crystal & symmetry & system & method & result \\
\hline
CrTiCN & Cm & at 1.5 GPa & DFT-PBEsol & longest C bond length in the first coordination shell 2.108 Å; volume strain ε$_V$ -0.537 % \\
HfZr$_2$MoC$_2$N$_2$ & Cm & +0.75% equibiaxial strain in (001) & DFT (r2SCAN) & longest C bond length in the first coordination shell 2.467 Å; ε$_⊥$ (normal to the (001) plane) -0.565 % \\
Si2CGe & Pmn21 & -0.75% biaxial strain in the (001) plane & DFT-PBE & longest C bond length in the first coordination shell 2.001 Å; ε$_⊥$ (normal to the (001) plane) 0.572 % \\
Co$_2$CS & Pmn2$_1$ & - & DFT-PBE & longest C bond length in the first coordination shell 1.975 Å \\
Ti4CN3 & Cmmm & +1.6% uniaxial strain along [001] & DFT-PBE & longest C bond length in the first coordination shell 2.137 Å; mean transverse strain ε$_{trans}$ -0.344 % \\
Ta2TiVC4 & Pmmm & -1.6% biaxial strain in the (010) plane & DFT-PBEsol & longest C bond length in the first coordination shell 2.183 Å; ε$_⊥$ (normal to the (010) plane) 0.526 % \\
Ta$_5$NbC$_6$ & Pmmm & +1.5% equibiaxial strain in (001) & DFT-PBE & longest C bond length in the first coordination shell 2.275 Å; ε$_⊥$ (normal to the (001) plane) -0.826 % \\
Sn$_2$Si$_3$C$_5$ & Cm & under uniaxial strain of -1.2% in the [010] direction & DFT-PBE & longest C bond length in the first coordination shell 2.199 Å; mean transverse strain ε$_{trans}$ 0.212 % \\
BaNCTeCl & P21/m & -2.4% biaxial strain in the (100) plane & DFT-PBE & longest C bond length in the first coordination shell 1.183 Å; ε$_⊥$ (normal to the (100) plane) 1.875 % \\
Zr$_2$TiVC$_4$ & Pmmm & under uniaxial strain of +1% in the [100] direction & DFT-PBE & longest C bond length in the first coordination shell 2.298 Å; mean transverse strain ε$_{trans}$ -0.208 % \\
GeC$_5$Si$_2$ & Cm & under uniaxial strain of +2% in the [100] direction & DFT (r2SCAN) & longest C bond length in the first coordination shell 2.016 Å; mean transverse strain ε$_{trans}$ -0.198 % \\
Hf$_3$ZrCN$_3$ & Pm & under uniaxial strain of +0.8% in the [100] direction & DFT-PBEsol & longest C bond length in the first coordination shell 2.275 Å; mean transverse strain ε$_{trans}$ -0.145 % \\
Si5C3Ge2 & Imm2 & at 3 GPa & DFT (LDA) & longest C bond length in the first coordination shell 1.972 Å; volume strain ε$_V$ -2.230 % \\
Ti$_8$CN$_3$ & C222 & - & DFT-PBEsol & longest C bond length in the first coordination shell 2.078 Å \\
carbon & Fmmm & - & rev-vdW-DF2 & longest C bond length in the first coordination shell 1.424 Å \\
LiC & Immm & +2% equibiaxial strain in (010) & DFT-PBEsol & longest C bond length in the first coordination shell 1.259 Å; ε$_⊥$ (normal to the (010) plane) -0.272 % \\